Calculated properties

amorphous gallium-zinc oxide (1:5 Ga:Zn), H atom (neighbours Zn at 1.66 Å (which has 3 O), Zn at 1.68 Å (4 O); nearest O at 2.61 and 2.78 Å) at interstitial H (charge -1; as H on metal; nearest metals Zn at 1.7 Å, Zn at 1.7 Å, Ga at 2.9 Å, Zn at 3.2 Å and Zn at 3.2 Å) | r²SCAN (remark: such values missed their lab check, which had only other elements; a learned potential made the glass; usually not the lowest form at this charge) | ²H NMR quadrupolar coupling parameter C_Q -0.041 MHz | asymmetry η$_{Q}$ of the quadrupole coupling tensor 0.75